crystal & system & theory & remark & result \\
\hline
m-Hf$_{0.5}$Zr$_{0.5}$O$_{2}$ (111) slab in vacuum (P21/c, 5 cation layers) & Hf/Zr alternating plane by plane, ε$_{xx}$ = ε$_{yy}$ = -3%, unpassivated & r2SCAN+rVV10 & not checked against measurements & average bond length d$_{avg}$ of O coordinated to 2 metal atoms at the surface with lower E$_{vac}$ 2.00 Å; average net charge from Bader partitioning for oxygen bonded to 2 cations at the surface with the lower vacuum energy level -1.27 e; average bond length d$_{avg}$ of O coordinated to 3 metal atoms at the surface with lower E$_{vac}$ 2.13 Å; average net charge from Bader partitioning for oxygen bonded to 3 cations at the surface with the lower vacuum energy level -1.33 e; average bond length d$_{avg}$ of O coordinated to 4 metal atoms at the surface with lower E$_{vac}$ 2.19 Å; average net charge from Bader partitioning for oxygen bonded to 4 cations at the surface with the lower vacuum energy level -1.34 e \\
freestanding (111)-oriented nonpolar Pbcn HfO$_{2}$ thin film with a thickness of 5 cation layers & H$_{2}$O adsorbed on both surfaces at 2 per 48 Å² each, indexed to lattice parameters 4.9, 5.7 and 5.2 Å & r2SCAN+rVV10 & not checked against measurements & average metal–oxygen bond distance for surface O bonded to 2 cations 1.99 Å; average Bader charge on surface O atoms bonded to 2 cations -1.29 e; average metal–oxygen bond distance for surface O bonded to 3 cations 2.11 Å; average Bader charge on surface O atoms bonded to 3 cations -1.34 e; mean OH–cation bond distance for surface OH with 1 cation neighbour 2.02 Å; average net charge from Bader analysis of surface OH coordinated to 1 metal center -0.67 e \\